Calculations on the (101) surface of HfWO4 in P4/mmm (8.6 Å film) with PBEsol yield a surface energy of 1.07 J/m².

Calculations on a sheet of 4H-SnSe2 in P63mc (2 layers) with RPBE+D3 yield a theoretical smallest direct gap of 1.018 eV. As measured, bulk SnSe2 (CdI2 type (C6), P-3m1) has a smallest direct gap of 1.62 eV (direct transition, optical absorption).

Calculations on the (001) surface of HfTiO4 in C2/m (12.9 Å film) with r2SCAN yield an ionization energy of 7.02 eV.

With PET-OMat-S (machine-learned potential), we obtain for the (11-20) surface of HfTiVN3 in P3m1 (9.2 Å film) a surface energy of 2.26 J/m².

With PBE, we obtain for a V$_{Ni}^{0}$ center in CoNi$_{2}$S$_{4}$ in I4$_{1}$/amd (28-atom cell) a density of states within about 0.4 eV of the Fermi level of 0.606 states/eV per atom.

With SevenNet-0 (machine-learned potential), we obtain for TaNbAsP in Imm2 a volume of 17.0 Å³ per atom.

With PBE+rVV10L, we obtain for the (100) surface of AuCu2Sn in Ama2 (8.7 Å film) (remark: doubtful: it includes the strain energy of another functional's geometry) a surface energy of 0.97 J/m².

Calculations on CaY$_{2}$Te$_{3}$Se in Pm with PBEsol yield a density of 5.137 g/cm³, a mean distance to the nearest neighbour of 2.953 Å, a lattice constant a of 7.320 Å, a lattice constant b of 4.233 Å, a lattice constant c of 7.540 Å and a β of the conventional cell of 109.9 °.

Calculations on a Ru$_{Ta}$ center in CrTaO$_{4}$ (chromium tantalate) in Cmmm (1 in 4) with PBE (remark: doubtful) yield a substitution energy of 5.48 eV.

Calculations on the (111) facet of L12 Pd$_{3}$Fe in Pm-3m (8.8 Å film) with PBEsol yield a density of states within about 0.2 eV of the Fermi level of 0.846 states/eV per atom, a spin polarisation near the Fermi level of -46.08 % and a largest spin moment on one atom of 3.212 μB.

With PBEsol, we obtain for Pt$_{2}$Bi$_{3}$Sb in R-3 a formation energy of -0.29 eV per atom.

With PBE, we obtain for the (11-20) surface of Sc2O3 in R-3 (8.1 Å film) (remark: doubtful: it includes the strain energy of another functional's geometry) a surface energy of 1.33 J/m².

With MS2, we obtain for BaPd$_{2}$PSb in P4mm (remark: doubtful) a density of states within about 0.4 eV of the Fermi level of 0.369 states/eV per atom.

Calculations on the (100) surface of marcasite-type RuP2 in Pnnm (10.2 Å film) with PBEsol yield a theoretical band gap of 0.00 eV. In experiments on bulk RuP2 (Pnnm), the optical gap is 0.8 eV (300 K, direct).

Calculations on a neutral Ga vacancy in GaAlP2 in Pmn21 (32-atom cell) with PBE (remark: doubtful: the moment doesn't fit the electron count, so bands are partly filled on this k-mesh) yield a net spin moment of the cell of 1.889 μB and a largest spin moment on one atom of 0.199 μB.

With PBEsol, we obtain for a H$_{i}^{0}$ center in β-lithium nitride (24-atom cell) (remark: doubtful: the moment doesn't fit the electron count, so bands are partly filled on this k-mesh) a net spin moment of the cell of 0.565 μB and a largest spin moment on one atom of 0.064 μB.